First-principles data

Formula; System; Functional; Remark; Oxygen-17 quadrupolar coupling C_Q [MHz]; Electric-field-gradient (EFG) asymmetry η
amorphous InGaZnO4; "O atom (bonded to 2 In and 2 Ga; 3.44 Å from the defect) at interstitial H (charge -1; as a hydroxyl; nearest metals In at 2.6 Å, Zn at 2.6 Å, Ga at 2.7 Å, Ga at 2.8 Å and In at 3.0 Å)"; r²SCAN; "such values missed their lab check; a learned potential made the glass; metals trap two of the electrons, and in HSE06 such forms are almost never as stable as charge +1; includes a lasting rearrangement of the glass"; 2.27; 0.33